crystal & theory & remark & result \\
\hline
amorphous Si59B32Al9 oxynitride with 6% N & r²SCAN with HSE06's shift & a learned potential made the glass & computed Tauc gap 6.643 eV; real part of the refractive index at 633 nm 1.500 \\
melt-quenched amorphous Si0.9Ba0.1O0.407N0.996 & r²SCAN with HSE06's shift & a learned potential made the glass & computed Tauc gap 4.586 eV; real part of the refractive index at 633 nm 1.896 \\
melt-quenched amorphous Si0.6Ca0.4O1.184N0.278 & r²SCAN with HSE06's shift & a learned potential made the glass & computed Tauc gap 5.566 eV; real part of the refractive index at 633 nm 1.704 \\
melt-quenched amorphous 84SiO2·16GeO2 & r²SCAN with HSE06's shift & a learned potential made the glass & computed Tauc gap 6.264 eV; real part of the refractive index at 633 nm 1.501 \\
amorphous Al76Si24 oxynitride with 37% N & r²SCAN with HSE06's shift & a learned potential made the glass & computed Tauc gap 4.848 eV; real part of the refractive index at 633 nm 1.815 \\
melt-quenched amorphous Hf0.58Si0.42O1.825N0.117 & r²SCAN with HSE06's shift & a learned potential made the glass & computed Tauc gap 4.890 eV; real part of the refractive index at 633 nm 1.888 \\
melt-quenched amorphous 43.9Ta2O5-56.1HfO2 (mol%) & r²SCAN with HSE06's shift & a learned potential made the glass & computed Tauc gap 4.691 eV; real part of the refractive index at 633 nm 2.060 \\
melt-quenched amorphous 57SiO2-27CaO-16GeO2 (mol%) & r²SCAN with HSE06's shift & a learned potential made the glass & computed Tauc gap 5.788 eV; real part of the refractive index at 633 nm 1.593 \\
melt-quenched amorphous 52.7Ta2O5-47.3TeO2 (mol%) & r²SCAN with HSE06's shift & a learned potential made the glass & computed Tauc gap 4.326 eV; real part of the refractive index at 633 nm 2.105 \\
amorphous Al76Si16Y8 oxide & r²SCAN with HSE06's shift & a learned potential made the glass & computed Tauc gap 6.150 eV; real part of the refractive index at 633 nm 1.673 \\
melt-quenched amorphous 57.3SiO2-30.3SrO-12.4B2O3 (mol%) & r²SCAN with HSE06's shift & a learned potential made the glass & computed Tauc gap 6.580 eV; real part of the refractive index at 633 nm 1.555 \\
melt-quenched amorphous Ge50Te20Se30 & r²SCAN with HSE06's shift & a learned potential made the glass; this method failed a lab check: Tauc gap, between like materials & computed Tauc gap 0.646 eV \\
melt-quenched amorphous Ga5Se81S14 & r²SCAN with HSE06's shift & a learned potential made the glass; this method failed a lab check: Tauc gap, between like materials & computed Tauc gap 1.472 eV \\
melt-quenched amorphous 69.9TiO2-17.2La2O3-5.5Bi2O3-7.4PbO (mol%) & r²SCAN with HSE06's shift & a learned potential made the glass & computed Tauc gap 4.035 eV; real part of the refractive index at 633 nm 2.266 \\
melt-quenched amorphous Si0.82Ca0.18O0.36N0.973 & r²SCAN with HSE06's shift & a learned potential made the glass & computed Tauc gap 4.692 eV; real part of the refractive index at 633 nm 1.919 \\
melt-quenched amorphous 61SiO2-39MgO (mol%) & r²SCAN with HSE06's shift & a learned potential made the glass & computed Tauc gap 6.081 eV; real part of the refractive index at 633 nm 1.546 \\
amorphous Ge25As10Se65 & r²SCAN with HSE06's shift & a learned potential made the glass; this method failed a lab check: Tauc gap, between like materials & computed Tauc gap 1.660 eV \\
melt-quenched amorphous Sb35Ge25Se40 & r²SCAN with HSE06's shift & a learned potential made the glass; this method failed a lab check: Tauc gap, between like materials & computed Tauc gap 0.674 eV \\
melt-quenched amorphous 67HfO2-24SrO-9ZrO2 (mol%) & r²SCAN with HSE06's shift & a learned potential made the glass & computed Tauc gap 5.534 eV; real part of the refractive index at 633 nm 1.988 \\
melt-quenched amorphous Ge14Se56Te30 & r²SCAN with HSE06's shift & a learned potential made the glass; this method failed a lab check: Tauc gap, between like materials & computed Tauc gap 1.146 eV \\
melt-quenched amorphous 66.7HfO2-11.1Al2O3-22.2ZrO2 (mol%) & r²SCAN with HSE06's shift & a learned potential made the glass & computed Tauc gap 5.340 eV; real part of the refractive index at 633 nm 2.065 \\
melt-quenched amorphous Ge31Sb23Se25Te21 & r²SCAN with HSE06's shift & a learned potential made the glass; this method failed a lab check: Tauc gap, between like materials & computed Tauc gap 0.487 eV \\
melt-quenched amorphous As48Si8Se26Te18 & r²SCAN with HSE06's shift & a learned potential made the glass; this method failed a lab check: Tauc gap, between like materials & computed Tauc gap 1.095 eV \\
melt-quenched amorphous Hf0.68Al0.32O0.978N0.575 & r²SCAN with HSE06's shift & a learned potential made the glass & computed Tauc gap 3.746 eV; real part of the refractive index at 633 nm 2.231 \\